First-principles data

Compound; Case; Method; Remark; Lower bound on log10(r_uptake on Pt(111) / r_uptake on HfO2) at 250 °C; Upper limit of log10(R_Pt(111)/R_HfO2) for uptake at 250 °C
clean Pt(111) vs. amorphous HfO2 with 6.7 OH/nm²; "initial uptake of MoO2Cl2 after the inhibitor (dimethylamino)trimethylsilane (100 Pa; a layer with a one-molecule gap in each cell wherever it stays), at 10 Pa precursor"; transition-state theory on rev-vdW-DF2//r2SCAN+rVV10 (no better than guessing on published processes); "this method missed its lab check on sticking probabilities; first steps on ideal surfaces, not a film's selectivity; one patch of a glass that a learned potential made; the limits are for a further step that takes 1 s or no time; this approach missed its lab check on selectivity; uptake on Pt(111) may be too high"; -0.7; 0.6